DFT results

a free-standing (001) film of 2 cation layers cut from polar orthorhombic (Pca21) HfO2, polar axis c, 1×2 cell, with 1 × (O²⁻ added on the positive face and O²⁻ taken off on the negative face) per 52 Å² cell, faces named by its polarization as cut by r2SCAN+rVV10 (remark: not checked against measurements; the film left that phase as it relaxed, and what it became depends on the search) -> interlayer spacing between cation layers 1 and 2 (numbered from the positively polarized surface) 2.318 Å
T-phase (P42/nmc) ZrO₂ (112) film with 8 layers of metal ions and vacuum on both sides, indexed on a 3.6 × 3.6 × 5.2 Å cell, 2×1 cell, bare by r2SCAN+rVV10 (remark: not checked against measurements; it may have no barrier to the lower form; only metastable) -> cation interlayer distance d_1,2, counted from the surface and averaged over the two sides of the slab 1.524 Å, cation interlayer distance d_2,3, counted from the surface and averaged over the two sides of the slab 1.996 Å, cation interlayer distance d_3,4, counted from the surface and averaged over the two sides of the slab 1.781 Å, cation interlayer distance d_4,5, counted from the surface and averaged over the two sides of the slab 1.838 Å
a free-standing (201) film of 5 cation layers cut from antipolar orthorhombic (Pbca) Hf0.5Zr0.5O2, indexed on a 10.0 × 5.2 × 5.1 Å cell, Hf and Zr in alternate planes, bare by r2SCAN+rVV10 (remark: not checked against measurements; it may have no barrier to the lower form; only metastable) -> out-of-plane distance between metal-ion layers 1 and 2, numbered from the termination with the higher vacuum level 1.375 Å, out-of-plane distance between metal-ion layers 2 and 3, numbered from the termination with the higher vacuum level 2.018 Å, out-of-plane distance between metal-ion layers 3 and 4, numbered from the termination with the higher vacuum level 1.741 Å, out-of-plane distance between metal-ion layers 4 and 5, numbered from the termination with the higher vacuum level 1.681 Å